Within r2SCAN+U, Ba5Gd8Co4O21 [I4/m] (remark: has imaginary modes) is found to have a most imaginary phonon frequency of -95 cm-1, a highest phonon frequency of 599 cm-1 and a highest longitudinal phonon frequency at gamma of 588 cm-1.

Mg2Cd2TeSe3 [C2] was studied in r2SCAN+rVV10, where its rms displacement at 298 K (Mg, a) equals 0.130 Å, its rms displacement at 298 K (Mg, b) equals 0.132 Å, its rms displacement at 298 K (Mg, c) equals 0.133 Å, its rms displacement at 298 K (Cd, a) equals 0.142 Å, its rms displacement at 298 K (Cd, b) equals 0.144 Å and its rms displacement at 298 K (Cd, c) equals 0.143 Å.